First-principles data

Formula, System, Method, Remark, Weakening of adsorption relative to the clean surface (positive if weaker) [eV]
Al(CH3)3 adsorbed on CH3-precovered Mo(321) with 7.2 CH3 per nm², surface cell area 1.11 nm², r2SCAN+rVV10//rev-vdW-DF2, the same calculation in rev-vdW-DF2 missed its lab check on clean surfaces; it may split as it lands; an adsorbed state may be short-lived; the search may have missed a lower arrangement of the layer; it binds differently on the clean surface, 2.14
HCO adsorbed on ethylbenzene-precovered Ru(10-15) (1.8 PhEt/nm²), "1.69 nm² cell, PhEt: ethylbenzene", optB88-vdW//rev-vdW-DF2, the same calculation in rev-vdW-DF2 missed its lab check on clean surfaces; the clean surface's cell may differ in width, 0.05
"N2* on Rh(111) bearing 2.5 pre-adsorbed N,N′-dimethylacetamidinate (Me-amd) ligands per nm²", "1.57 nm² cell, Me-amd: N,N'-dimethylacetamidinate", optB88-vdW//rev-vdW-DF2, the same calculation in rev-vdW-DF2 missed its lab check on clean surfaces; the clean surface's cell may differ in width, -0.10
(CH3)2NNH2(ads) on Ir(111) precovered with cyclopentadienyl (Cp) groups at 1.9 per nm², surface cell area 1.61 nm², rev-vdW-DF2, this method missed its lab check on clean surfaces; the layer has a lower arrangement that the search missed; the clean surface's cell may differ in width, 0.50